Simulation summary

## MgSc2O4 (I4/mmm)
rigid-ion Morse (force field) results
lowest optical phonon at the zone centre (negative if imaginary): -218.8 cm⁻¹

## bismuth telluride, 2D sheet, biaxial strain ε_∥ = -1%
PBE+D3(BJ) results
lowest optical phonon at the zone centre (negative if imaginary): 40.57 cm⁻¹

## pyrite-type CdS2 (Pa-3), +2% uniaxial strain along [111]
PBEsol results
lowest optical phonon at the zone centre (negative if imaginary): 51.36 cm⁻¹
mean electronic relative permittivity: 8.059
long-wavelength refractive index (mean over directions): 2.839

## half-Heusler ScNiSb (F-43m)
PBEsol results
lowest optical phonon at the zone centre (negative if imaginary): 205.1 cm⁻¹

## antimony telluride (No. 166), +1.5% equibiaxial strain in (0001)
PBE+D3(BJ) results
lowest optical phonon at the zone centre (negative if imaginary): 52.01 cm⁻¹

## Ca2InSb (Amm2)
PET-OMAD-S (machine-learned potential) results
lowest optical phonon at the zone centre (negative if imaginary): 57.64 cm⁻¹

## NaLiSe (P4/nmm)
LDA results
lowest optical phonon at the zone centre (negative if imaginary): 107.2 cm⁻¹

## 2H-CuGaO2 (P63/mmc), +1.6% biaxial strain in the (0001) plane
PBE results
lowest optical phonon at the zone centre (negative if imaginary): 46.71 cm⁻¹